Cr$_{2}$F$_{5}$ (C2/c), ferromagnetic (110) planes stacked antiferromagnetically by HSE03 => net spin moment 0.00 μB per atom
Na4IrO4 (I4/m), -3.6% uniaxial strain along [110] by hybrid DFT (HSE06) => net spin moment 0.33 μB per atom
Al$_{2}$NiTi (I4/mmm) by DFT-PBEsol => net spin moment 0.05 μB per atom
kutnohorite C$_{2}$CaMnO$_{6}$ by LDA+U => net spin moment 0.50 μB per atom
B$_{8}$CrMn (C2/m) by DFT-PBE => net spin moment 0.06 μB per atom
Co$_{3}$GeSi$_{2}$Ti$_{3}$ (P$\bar{6}$), +1% equibiaxial strain in (0001) by DFT-PBE => net spin moment 0.09 μB per atom
TaNbCo4 (F-43m), spins alternating (001) planes by DFT-PBEsol => net spin moment 0.00 μB per atom
CrMnTa$_{2}$W$_{2}$ (C2/m) by DFT (r2SCAN) => net spin moment 0.50 μB per atom
Co$_{3}$Ge$_{2}$Hf$_{3}$Si (P$\bar{6}$) by LAK (remark: doubtful) => net spin moment 0.37 μB per atom
AlFeMnSb (P2$_{1}$) by DFT-PBE => net spin moment 0.82 μB per atom
Co$_{3}$FeZr$_{8}$ (C222) by DFT-PBE => net spin moment 0.00 μB per atom
Co$_{5}$NiPd (Cm) by BLYP => net spin moment 1.34 μB per atom
Ca$_{2}$FeNiO$_{6}$ (P4/mmm) by BLYP => net spin moment 0.37 μB per atom
GaIMnSe2 (P2/m) by DFT (r2SCAN) => net spin moment 0.00 μB per atom
SrCo2As2 (I4/mmm) by DFT-PBEsol => net spin moment 0.18 μB per atom
Fe$_{5}$Ni$_{3}$Pt$_{2}$ (P2/m), 12 GPa by DFT-PBEsol => net spin moment 1.55 μB per atom
Co$_{2}$NiRu$_{3}$ (P$\bar{3}$m1), lattice fixed to that of Fe$_{3}$Co$_{2}$Ni by DFT (LDA) => net spin moment 0.00 μB per atom
ordered Ba$_{0.5}$Sr$_{0.5}$RuO$_{3}$ (Imm2), -1% equibiaxial strain in (001) by DFT (r2SCAN) => net spin moment 0.40 μB per atom
ClNiPZn, atomically thin sheet by DFT-PBEsol => net spin moment 0.41 μB per atom
KOSeTi (Pmm2) by DFT (r2SCAN) => net spin moment 0.25 μB per atom
Mn2CoNiSb2 (R3m), at 6 GPa by PW91 => net spin moment 1.17 μB per atom
Co3Ag3Sn2 (R3m), spins ferromagnetic by WC => net spin moment 0.51 μB per atom
MnVZr (Imma), lattice fixed to that of ZrNbMn by DFT-PBE (remark: doubtful) => net spin moment 0.11 μB per atom
CrN$_{2}$Nb (P4/mmm) by WC => net spin moment 0.56 μB per atom
Bi$_{2}$FeInO$_{6}$ (R3) by LDA+U => net spin moment 0.50 μB per atom
Na2MnSiO4 (Pmn21) by DFT (r2SCAN) => net spin moment 0.62 μB per atom
Ba2FeNbO6 (Amm2), -0.8% biaxial strain in the (001) plane by DFT-PBE => net spin moment 0.42 μB per atom
CaCl2-type VO2 (Pnnm) by DFT-PBE => net spin moment 0.33 μB per atom
Mg3FeRh8O16 (Cm) by PBE+U => net spin moment 0.14 μB per atom
CoIr$_{2}$Ru$_{3}$ (P$\bar{3}$m1) by DFT-PBEsol => net spin moment 0.21 μB per atom
MnSe (Pmc21), -2% uniaxial strain along [100] by DFT-PBE => net spin moment 0.00 μB per atom
Ag$_{2}$CrFO$_{2}$ (C2/m) by PBE+U => net spin moment 0.50 μB per atom